First-principles data

crystal, space group, system, theory, remark, ΔEf [eV]
MgCd3Zn2Te6, P3m1, "neutral Zn vacancy (site 2 of 2), 36-atom cell, from the pure elements", DFT-PBEsol, -, 2.38
Sr2RuNbO6, "I4/m, #87", "point defect Nb(Sr)⁰, 30 atoms per supercell, pure elements as reference", DFT-PBE, doubtful: it includes the strain energy of another functional's geometry, 3.60
YScGaN3, "P3m1, #156", "point defect Y(Ga)⁰, 24 atoms per supercell, pure elements as reference", PET-OMat-S (machine-learned potential), -, -2.70
SiC, "P6_3/mmc, #194", "point defect H(i)⁰, 48-site supercell, μ_C at the C-rich limit", DFT-PBEsol, -, 1.40
cubic Laves phase MgCu2, -, "point defect V(Cu)⁰, 24-site supercell, μ_Mg at the Mg-rich limit", MACE-MPA-0 (machine-learned potential), -, 0.83
chalcopyrite-type ZnSiP2, -, "point defect Si(Zn)⁰, 32 atoms per supercell, pure elements as reference", DFT-PBEsol, doubtful: it includes the strain energy of another functional's geometry, 1.79
MgAl2, "Cmmm, #65", "point defect B(i)⁰, 36-site supercell, μ_Mg at the Mg-rich limit", DFT-PBEsol, doubtful: it includes the strain energy of another functional's geometry, 1.00
GaAl2Sb3, "P3m1, #156", "point defect Ga(Al)⁰ (site 2 of 2), 24 atoms per supercell, pure elements as reference", PBE+D3, doubtful: it includes the strain energy of another functional's geometry, 0.01
Sn4GeSeTe4, "Cm, #8", "point defect Ge(Te)⁰ (site 3 of 4), 30 atoms per supercell, pure elements as reference", DFT-PBEsol, doubtful, 1.35
Ge7Si5, "P1, #1", "point defect V(Ge)⁰ (site 7 of 7), 24-site supercell, μ_Si at the Si-rich limit", MACE-MPA-0 (machine-learned potential), -, 2.12
InGa4Sb5, "Cm, #8", "point defect V(Sb)⁰ (site 2 of 5), 30 atoms per supercell, pure elements as reference", DFT (r2SCAN), doubtful: it includes the strain energy of another functional's geometry, 3.10
SnSi5C6, "P3m1, #156", "point defect Si(C)⁰ (site 5 of 6), 48 atoms per supercell, pure elements as reference", PW91, doubtful: it includes the strain energy of another functional's geometry, 4.32